Computed values

Calculations on the Sr_Ba defect in cubic Ba4LiSb3O12 (Im-3m, No. 229) (1-in-8 replacement) with HISS yield a calculated widest gap near the Fermi level of 4.485 eV and a calculated gap between filled and empty levels of 4.485 eV.

With DFT (r2SCAN), we obtain for a (101) film of Sn2Ni4Sr (around 8 angstroms thick, outermost nickel swapped out for palladium) a work function of 3.61 eV.

With r2SCAN+rVV10, we obtain for the Vac_Cr (q = 0) defect (site 1 of 3) in monoclinic Cr5TlS8 (C2/m, No. 12) (28-atom host supercell) (remark: not the ground state) a net spin moment of the cell of 24 μB and a largest spin moment on one atom of 2.875 μB.

Calculations on a neutral Ni vacancy in RuNi2Al3 (P-3m1) (36-atom cell) with DFT (PBEsol) yield a density of states within about 0.4 eV of the Fermi level of 0.469 states/eV per atom.

With DFT (LDA), we obtain for the Au_W defect in cubic WO3 (1-in-8 replacement) (remark: doubtful) a net spin moment of the cell of 0.333 μB and a largest spin moment on one atom of 0.025 μB.

With DFT (PBEsol), we obtain for Ni substituting for Cu in CaCuAs (P31m) (1 in 9) (remark: doubtful) a substitution energy of 0.28 eV.

Calculations on tetragonal CuPtW (P4/nmm, No. 129) with vdW-DF yield a calculated band gap of 0.00 eV.

With DFT (r2SCAN), we obtain for a (100) film of AgMgSr (thickness t ≈ 9 Å (ordered-cell indices)) a work function of 3.00 eV.

With DFT (PBEsol), we obtain for the As_i (q = 0) defect in orthorhombic Pd3Sr2AsP2 (Immm, No. 71) (32-atom host supercell) a density of states within about 0.4 eV of the Fermi level of 0.352 states/eV per atom.

Calculations on orthorhombic Al5GaAs3Sb3 (Pmm2, No. 25) with DFT (r2SCAN) yield a lattice constant a of 4.192 Å, a lattice constant b of 4.193 Å and a lattice constant c of 17.71 Å.

Calculations on the monoclinic IrFe2 (1 1 0) surface (C2/m, No. 12) (5.3 Å thick film) with hybrid DFT (HSE06) yield a calculated band gap of 0.00 eV.

Calculations on the tetragonal WSi (1 0 1) surface (P4/nmm, No. 129) (11.0 Å thick film) with DFT (LDA) yield a calculated band gap of 0.00 eV.

Calculations on the Vac_Co (q = 0) defect (site 1 of 5) in monoclinic Ag2NiCo5 (Cm, No. 8) (24-atom supercell, referenced to the pure elements) with DFT (PBEsol) yield a formation energy of 1.08 eV.

Calculations on tetragonal Bi3Y4PS4 (I-42m, No. 121) with DFT (LDA) yield a calculated band gap of 0.00 eV.

With DFT (r2SCAN), we obtain for the trigonal RhKTe2 (10-10) surface (P-3m1, No. 164) (17.7 Å thick film) an electron affinity of 3.63 eV.

Calculations on a neutral C interstitial in Zr3Ta4C7 (P1) (42-atom cell, from the pure elements) with r2SCAN+SOC (remark: doubtful: it includes the strain energy of another functional's geometry) yield a formation energy of 4.15 eV.

With BEEF-vdW, we obtain for orthorhombic Mo4W2Nb (Fmmm, No. 69) a density of states within about 0.2 eV of the Fermi level of 0.487 states/eV per atom.

With DFT (r2SCAN), we obtain for Zn substituting for Cu in CuSn2S4 (I41/amd) (1 in 4) a density of states within about 0.4 eV of the Fermi level of 0.390 states/eV per atom.

Calculations on orthorhombic InCu3Au (Imma, No. 74) with DFT (PBEsol) yield a density of states within about 0.2 eV of the Fermi level of 0.288 states/eV per atom.

Calculations on the Ag_Ir defect in tetragonal ZnIrMg4 (I4/m, No. 87) (1-in-10 replacement) with rev-vdW-DF2 (remark: doubtful: it includes the strain energy of another functional's geometry) yield a substitution energy of 0.95 eV.

With DFT (PBEsol), we obtain for monoclinic W2CaSrO8 (P2, No. 3) a formation energy of -2.66 eV/atom.

Calculations on MoInO4 (I41md) with MACE-MPA-0 (machine-learned potential) yield a volume of 12.6 Å³/atom.

Calculations on a neutral Nb-on-Ti antisite in Nb2TiMoC4 (I-4m2) (32-atom cell) with r2SCAN+SOC yield a density of states within about 0.4 eV of the Fermi level of 0.389 states/eV per atom.

Calculations on monoclinic Sc3As2S (C2/m, No. 12) with hybrid DFT (HSE06) yield a calculated band gap of 0.00 eV.